Computed values

According to LAK ΔSCF on r2SCAN geometries, a Ga atom (neighbours O at 1.96, 1.97, 2.00 and 2.01 Å; H at 1.58 Å; nearest metal Zn at 2.93 Å; 1.58 Å from the defect) at interstitial H (charge -1; as H on metal; nearest metals Ga at 1.6 Å, In at 2.7 Å, Ga at 2.7 Å, Ga at 2.9 Å and Zn at 2.9 Å) in a-InGaZnO4 (low density, 5.24 g/cc) (remark: not checked against measurements; a learned potential made the glass; usually not the lowest form at this charge; without the cell's charged background, about 0.2 eV higher per unit of positive charge) has a Ga 2p chemical shift in binding energy, referenced to the average of all Ga sites in the defect-free film of -0.01 eV.
According to LAK ΔSCF on r2SCAN geometries, a Ga atom (with a share of the trapped electrons; neighbours O at 1.84, 1.90 and 1.96 Å; nearest metal Ga at 2.46 Å; 4.71 Å from the defect) at an O vacancy holding one H (charge -1; as H on metal; the missing O was bonded to 3 Ga; nearest metals Ga at 1.7 Å, Ga at 1.8 Å, Ga at 2.5 Å, Ga at 3.0 Å and Ga at 3.7 Å) in amorphous-phase Ga2O3 (remark: not checked against measurements; a learned potential made the glass; metals trap two of the electrons, and in HSE06 such forms are almost never as stable as charge +1; without the cell's charged background, about 0.2 eV higher per unit of positive charge) has a Ga 2p chemical shift in binding energy, referenced to the average of all Ga sites in the defect-free film of -0.50 eV.